Simulation summary

RS-DDH predicts that rhombohedral NaK2SbCl6 (R3, rhombohedral) has a calculated maximum gap around the Fermi energy of 5.477 eV and a calculated E_gap (HOMO-LUMO) of 5.477 eV. B3LYP gives a bromine atom occupying an oxygen lattice site (site 3 of 4) in orthorhombic VNbO5 (Pnma, orthorhombic) (1/20 substitution) (remark: doubtful: a hybrid seldom loses a moment, so this one has probably kept a false state from its start) a calculated maximum gap around the Fermi energy of 3.127 eV, a calculated E_gap (HOMO-LUMO) of 0.000 eV, a cell spin magnetic moment of 0.000 μB and a maximum site-projected spin moment of 0.006 μB. hybrid DFT (HSE06) predicts that monoclinic CuAg2FrSe2 (C2/m, monoclinic) has a calculated maximum gap around the Fermi energy of 2.700 eV and a calculated E_gap (HOMO-LUMO) of 2.700 eV. DFT (r2SCAN) predicts that a neutral oxygen vacancy in trigonal NiNaO6I (P312, trigonal) (27-site supercell) has a calculated maximum gap around the Fermi energy of 0.665 eV and a calculated E_gap (HOMO-LUMO) of 0.665 eV. M05 gives monoclinic TeSO4 (Cc, monoclinic) a calculated maximum gap around the Fermi energy of 5.304 eV and a calculated E_gap (HOMO-LUMO) of 5.304 eV. hybrid DFT (HSE06) gives a silver atom occupying a copper lattice site in 3R-cuprous aluminate (1/16 substitution) a calculated maximum gap around the Fermi energy of 3.421 eV and a calculated E_gap (HOMO-LUMO) of 3.421 eV. HISS gives a neutral O vacancy (site 6 of 7) in Rb2Ti6O13 (C2/m) (42-atom cell) a calculated maximum gap around the Fermi energy of 3.142 eV and a calculated E_gap (HOMO-LUMO) of 1.865 eV. TPSSh predicts that neutral antisite sulfur on the tin sublattice in triclinic SnPb3S4 (P-1, triclinic) (32-site supercell) has a calculated maximum gap around the Fermi energy of 1.118 eV and a calculated E_gap (HOMO-LUMO) of 1.118 eV. hybrid DFT (HSE06) predicts that an arsenic atom occupying an oxygen lattice site in tetragonal CuK4CsO2Se (P4/mmm, tetragonal) (1/8 substitution) (remark: doubtful) has a calculated maximum gap around the Fermi energy of 1.053 eV. HISS gives orthorhombic Au2BaSiSe4 (I222, orthorhombic) a calculated maximum gap around the Fermi energy of 1.871 eV and a calculated E_gap (HOMO-LUMO) of 1.871 eV. hybrid DFT (HSE06) predicts that a lead atom occupying a bismuth lattice site in tetragonal Bi2LuO4At (P4/mmm, tetragonal) (1/8 substitution) has a calculated maximum gap around the Fermi energy of 1.423 eV and a calculated E_gap (HOMO-LUMO) of 0.000 eV. AM05+U predicts that a gadolinium atom occupying a tantalum lattice site in orthorhombic lanthanum tantalate (LaTaO4) (Cmc21, orthorhombic) (1/4 substitution) has a calculated maximum gap around the Fermi energy of 3.324 eV and a calculated E_gap (HOMO-LUMO) of 3.324 eV. DFT (LDA) gives neutral antisite aluminum on the antimony sublattice (site 1 of 6) in orthorhombic AlGaSb2 (Pmm2, orthorhombic) (24-site supercell) a calculated maximum gap around the Fermi energy of 0.278 eV and a calculated E_gap (HOMO-LUMO) of 0.000 eV. DD-r2SCANH predicts that a gallium atom occupying an indium lattice site in tetragonal InCs2Cl5 (I4mm, tetragonal) (1/4 substitution) has a calculated maximum gap around the Fermi energy of 6.861 eV and a calculated E_gap (HOMO-LUMO) of 6.861 eV. DD-r2SCANH gives a barium atom occupying a rubidium lattice site (site 1 of 2) in hexagonal rubidium hexafluorogermanate (Rb2GeF6) (P63mc, hexagonal) (1/8 substitution) a calculated maximum gap around the Fermi energy of 5.451 eV, a calculated E_gap (HOMO-LUMO) of 4.886 eV, a cell spin magnetic moment of 1 μB and a maximum site-projected spin moment of 0.299 μB. DFT (r2SCAN) gives a neutral aluminum vacancy (site 3 of 6) in rhombohedral Al6GaP4As3 (R3m, rhombohedral) (42-site supercell) a calculated maximum gap around the Fermi energy of 0.963 eV and a calculated E_gap (HOMO-LUMO) of 0.043 eV. DFT (r2SCAN) gives tetragonal PbSn5SiO8 (P-4m2, tetragonal) (middle dopant–dopant configuration) a calculated maximum gap around the Fermi energy of 1.559 eV and a calculated E_gap (HOMO-LUMO) of 1.559 eV. Experiment gives BeSe (adamantine, F-43m) a band gap of 4.3 eV (300 K). rVV10 gives tetragonal beryllium selenide (BeSe) (P4/nmm, tetragonal) a calculated maximum gap around the Fermi energy of 2.628 eV and a calculated E_gap (HOMO-LUMO) of 2.628 eV. hybrid DFT (HSE06) predicts that a chromium atom occupying a tungsten lattice site (next to 6 Te) in trigonal W2STe3 (P-3m1, trigonal) (1/12 substitution) has a calculated maximum gap around the Fermi energy of 0.301 eV and a calculated E_gap (HOMO-LUMO) of 0.301 eV. DFT (r2SCAN) gives orthorhombic Zn4S2SeTe (Pmm2, orthorhombic) a calculated maximum gap around the Fermi energy of 1.485 eV and a calculated E_gap (HOMO-LUMO) of 1.485 eV. hybrid DFT (HSE06) predicts that a fluorine atom occupying an oxygen lattice site (site 2 of 4) in triclinic CaSbO4 (P-1, triclinic) (1/16 substitution) has a calculated maximum gap around the Fermi energy of 1.592 eV, a calculated E_gap (HOMO-LUMO) of 1.357 eV, a cell spin magnetic moment of 1 μB and a maximum site-projected spin moment of 0.179 μB. hybrid DFT (HSE06) gives monoclinic Mg2GeSi2O8 (C2/m, monoclinic) a calculated maximum gap around the Fermi energy of 5.323 eV and a calculated E_gap (HOMO-LUMO) of 5.323 eV. hybrid DFT (HSE06) predicts that an aluminum atom occupying a germanium lattice site (site 6 of 9) in rhombohedral Ge9Si7 (R3m, rhombohedral) (1/27 substitution) (remark: doubtful) has a calculated maximum gap around the Fermi energy of 0.828 eV. hybrid DFT (HSE06) gives a neutral fluorine self-interstitial in tetragonal potassium tetrafluorobromate(III) (KBrF4) (I4/mcm, tetragonal) (24-site supercell) a calculated maximum gap around the Fermi energy of 4.111 eV, a calculated E_gap (HOMO-LUMO) of 0.931 eV, a cell spin magnetic moment of 1 μB and a maximum site-projected spin moment of 0.624 μB.